Simulation summary

The (001) facet of SeSnTe in Pnma (d_slab = 8.8 Å) was studied in PBEsol+D3 (remark: doubtful: it includes the strain energy of another functional's geometry), where its surface energy per unit area equals 0.40 J m⁻².
The (100) facet of CrB-type niobium monoboride (d_slab = 8.2 Å) was studied in hybrid DFT (HSE06) (remark: doubtful: it includes the strain energy of another functional's geometry), where its surface energy per unit area equals 4.26 J m⁻².
Within BLYP, the (110) facet of BaLa2Mg3 in P4/mmm (d_slab = 11.3 Å) is found to have a surface energy per unit area of 0.53 J m⁻².
Within DFT (PBEsol), the (110) surface of MnP-type WP in Pnma (8.4 Å film) is found to have a surface energy per unit area of 2.60 J m⁻².
Within hybrid DFT (HSE06), the (001) facet of Co5Se8 in F-43m (d_slab = 14.5 Å) (remark: doubtful: it includes the strain energy of another functional's geometry) is found to have a surface energy per unit area of 0.35 J m⁻².
Within hybrid DFT (HSE06), the (11-20) surface of Fe2Co2Ni in R3m (3.7 Å film) (remark: doubtful: it includes the strain energy of another functional's geometry) is found to have a surface energy per unit area of 1.92 J m⁻².
The (10-10) facet of Au3Co2Ti3 in P-62m (d_slab = 17.6 Å) was studied in hybrid DFT (HSE06) (remark: doubtful: it includes the strain energy of another functional's geometry), where its surface energy per unit area equals 2.54 J m⁻².
The (001) facet of Co2Ni4Pd3 in C2/m (d_slab = 11.0 Å) was studied in DFT (PBEsol), where its surface energy per unit area equals 2.29 J m⁻².